First-principles data

r2SCAN gives H_i defect in amorphous In-Ta oxide, cation ratio In:Ta = 5:1 (in charge state -1, bonded as H–O(In)3 with O–In distances 2.20, 2.26, 2.37 Å, next O 2.04 Å from H) (remark: a learned potential made the glass; this method's wavenumbers just missed their lab check) an O-H stretching frequency in the harmonic approximation of 3527 1/cm, an O–H bond distance of 0.977 angstrom and a net Bader charge of H of 0.57 e.